| Compound | System | Theory | Bader partial charge on the reacting W atom in the transition-state structure [e] | Bader partial charge on the reacting C atom in the transition-state structure [e] | Bader partial charge on the reacting H atom in the transition-state structure [e] |
|---|---|---|---|---|---|
| pristine W(110) | reaction Mo(cht)(CO)3 → C10H7MoO3* + H* (by C-H scission; Mo(cht)(CO)3 = tricarbonyl(cycloheptatriene)molybdenum) at a full inhibitor layer of bis(dimethylamino)dimethylsilane (bound by SiMe2(NMe2)2 → SiC4H12N* + C2H6N*; 1.3 per nm²), less one molecule per cell,, 1.48 nm² supercell | r²SCAN+rVV10 | 0.35 | -0.41 | -0.14 |